First-principles data

According to r2SCAN, a Co_Ta center in tantalum tetratelluride (Cccm) (1 in 8) (remark: doubtful: the moment doesn't fit the electron count, so bands are partly filled on this k-mesh) has a total magnetization of the cell of 2.152 μB and a largest on-site spin moment of 2.066 μB.
According to PBEsol, a Ge2Si5C(010) slab (Cm) (7.3 Å film) has an ionization potential (IP) of 4.7 eV.